Q: What does PET-OMAD-S (machine-learned potential) give for monoclinic Al2As3In4P2Sb (Pm, No. 6)?
A: The formation energy is -0.22 eV/atom.

Task: estimate the RPA@r2SCAN result for orthorhombic B8NbSr2Ti (Immm, No. 71).
Answer: formation energy -0.43 eV/atom

Q: What does DFT (LDA) give for Mg2GeO4 (Fd-3m) (remark: doubtful: it includes the strain energy of another functional's geometry)?
A: The formation energy is -2.67 eV/atom.

Task: estimate the DFT-r2SCAN result for tetragonal HfO6Sr2Zr (P4/m, No. 83).
Answer: formation energy -3.68 eV/atom

Q: What does mBEEF give for monoclinic As2B8BiP2Sb3 (Pm, No. 6) (remark: doubtful: it includes the strain energy of another functional's geometry)?
A: The formation energy is 0.21 eV/atom.

Task: estimate the r2SCAN+rVV10 result for orthorhombic AsLu12PS8 (Amm2, No. 38).
Answer: formation energy -1.89 eV/atom

Task: estimate the PET-OMat-S (machine-learned potential) result for rhombohedral CGaTi6 (R-3, No. 148).
Answer: formation energy -0.35 eV/atom

Q: What does optB86b-vdW give for tetragonal AlCaPt2Si (P4/nmm, No. 129) (remark: doubtful: it includes the strain energy of another functional's geometry)?
A: The formation energy is -1.01 eV/atom.

Task: estimate the DFT-PBEsol result for orthorhombic CoFeGa2HfIr2Ni (I2_12_12_1, No. 24).
Answer: formation energy -0.47 eV/atom

Task: estimate the PET-OMAD-S+D3(BJ) (machine-learned potential) result for monoclinic Cd2Cu4S2Se6SiSn (Cm, No. 8).
Answer: formation energy -0.34 eV/atom

Q: What does PET-OMAD-S (machine-learned potential) give for monoclinic AlAs3In5PSb2 (Pm, No. 6)?
A: The formation energy is -0.16 eV/atom.

Q: What does PET-OMat-S (machine-learned potential) give for In4GaNAs4 (I-4)?
A: The formation energy is -0.16 eV/atom.

Task: estimate the DFT-r2SCAN result for monoclinic Cr2FeMoTa2 (C2/m, No. 12) (remark: doubtful).
Answer: formation energy 0.06 eV/atom

Q: What does MACE-MPA-0+D3(BJ) (machine-learned potential) give for a sheet of WMo2Se6 (Cm) (1 layer)?
A: The formation energy is -0.57 eV/atom.

Q: What does MS2 give for Ti3Pd2PtGe2Si (Amm2) (remark: doubtful: it includes the strain energy of another functional's geometry)?
A: The formation energy is -0.81 eV/atom.

Task: estimate the DFT (LDA) result for trigonal BaO8P2Ti (P-3, No. 147).
Answer: formation energy -3.09 eV/atom

Task: estimate the DFT-r2SCAN result for Hf4InC2Sb (P-6m2).
Answer: formation energy -0.84 eV/atom

Q: What does DFT-r2SCAN give for monoclinic Al11InSb12 (Cm, No. 8) (remark: doubtful: it includes the strain energy of another functional's geometry)?
A: The formation energy is 0.08 eV/atom.

Task: estimate the DFT-PBEsol result for Ag3AsO3 (R3c).
Answer: formation energy -0.52 eV/atom

Q: What does DFT (LDA) give for cubic BaIr2 (P4_332, No. 212) (remark: doubtful: it includes the strain energy of another functional's geometry)?
A: The formation energy is -0.09 eV/atom.

Task: estimate the DFT-r2SCAN result for rhombohedral Lu2MgNi9 (R3m, No. 160).
Answer: formation energy -0.34 eV/atom

Task: estimate the PBEsol+SOC result for trigonal AlGeLaPb (P3m1, No. 156) (remark: doubtful: it includes the strain energy of another functional's geometry).
Answer: formation energy -0.32 eV/atom

Task: estimate the DFT-r2SCAN result for monoclinic InPd4Pt2 (C2/m, No. 12).
Answer: formation energy -0.31 eV/atom

Task: estimate the DFT-PBEsol result for monoclinic CuHfIr2Zr2 (C2/m, No. 12) (remark: doubtful: it relaxed to a cell whose proportions differ from the given one's by over 8%).
Answer: formation energy -0.64 eV/atom

Task: estimate the DFT-r2SCAN result for Ga3AlAs3Sb (R3m).
Answer: formation energy -0.40 eV/atom

Q: What does PBEsol+D3(BJ) give for orthorhombic Rb2Se2Te (Cmc2_1, No. 36) (remark: doubtful: it includes the strain energy of another functional's geometry)?
A: The formation energy is -0.80 eV/atom.

Task: estimate the DFT (LDA) result for V2Al3 (P4132) (remark: doubtful: it includes the strain energy of another functional's geometry).
Answer: formation energy -0.13 eV/atom

Task: estimate the vdW-DF-C09 result for beta-NOTa (remark: doubtful: it includes the strain energy of another functional's geometry).
Answer: formation energy -2.33 eV/atom

Q: What does MACE-MPA-0 (machine-learned potential) give for monoclinic AuFePd3 (C2/c, No. 15)?
A: The formation energy is -0.08 eV/atom.

Q: What does DFT-PBEsol give for orthorhombic HfN2TiZr2 (Amm2, No. 38)?
A: The formation energy is -1.40 eV/atom.

Task: estimate the PET-OMat-S (machine-learned potential) result for monoclinic Ge3Ni6Ru2Si (Pm, No. 6).
Answer: formation energy -0.32 eV/atom

Task: estimate the PET-OMAD-S (machine-learned potential) result for monoclinic C2SSe3Y8 (C2/m, No. 12).
Answer: formation energy -1.26 eV/atom